Calculated properties

Within r2SCAN+rVV10, a C atom (in C16H42N4Zr; bonded to 2 H, N and C; one of 8 alike) of reacted Zr(NEt2)4 (turned into C16H42N4Zr (with H2 from the slab, on O)) on α-cristobalite SiO2(101) with 4.9 single silanols per nm² (coverage 0.61 per nm²) (remark: other products may be lower) is found to have a smallest bonded C–H distance of 1.09 Å, a largest bonded C–H distance of 1.10 Å, an internuclear distance of the carbon-nitrogen bond of 1.49 Å, an interatomic distance between bonded C atoms of 1.52 Å and a height above the topmost non-hydrogen atom of the adsorbate-free surface of 1.8 Å.

Within r2SCAN+rVV10, a C atom (bonded to 3 H and C) of intact adsorbed BuPO3H2 on surface-hydroxylated m-HfO₂(1̄11) (2.3 OH_t and 2.3 OH_br per nm²) (surface concentration Γ = 0.76 nm⁻²) (remark: at best metastable, as a reacted form is lower) is found to have a smallest bonded C–H distance of 1.09 Å, a largest bonded C–H distance of 1.10 Å, an interatomic distance between bonded C atoms of 1.52 Å and a height above the topmost non-hydrogen atom of the adsorbate-free surface of 1.9 Å.